Simulation summary

Compound	Space group	expt.	Method	Remark	Result
dyscrasite (Ag3Sb)	Pmm2, no. 25	Ag3Sb (phase not stated): band gap = 0 eV (metallic, no gap)	LAK	-	calculated band-gap energy 0.00 eV
Cr	Im-3m	-	PBEsol	doubtful	density of states within about 0.2 eV of the Fermi energy 0.699 states/eV per atom; average v_F 5.215 10⁵ m/s; intraband plasma frequency ω_p (isotropic average) 7.044 eV; direction-averaged resistivity scaling figure of merit (ρ_0λ) 6.001 10⁻¹⁶ Ω m²
Sn3Si5	Amm2	-	LDA	without LO-TO splitting	highest-frequency Γ mode without LO–TO splitting 443 cm^-1
ordered Mg0.5Cd0.5Te	P3m1, no. 156	-	LDA	-	CBM effective mass 0.10 m_0
Pb5GeSi2	Cm, no. 8	-	PBE	-	heat of formation 0.37 eV per atom
Ti3W3Al2C4	P3m1, no. 156	-	MACE-MPA-0 (machine-learned potential)	-	elastic stiffness constant C44 148.9 GPa; Poisson's ratio ν_H in the Hill approximation 0.266; polycrystalline longitudinal sound velocity 6.764 km s⁻¹; aggregate shear-wave velocity V_S 3.822 km s⁻¹; elastic-constant Debye temperature T_D 548.0 K
BaTi3O6	P4/mmm	-	r2SCAN	-	density of states within about 0.2 eV of the Fermi energy 0.268 states/eV per atom; spin polarization around the Fermi energy 56.80 %; largest atomic spin magnetic moment 1.646 Bohr magnetons
B2 NiAl	Pm-3m, no. 221	bulk modulus = 166 GPa	AM05	-	B_0 177 GPa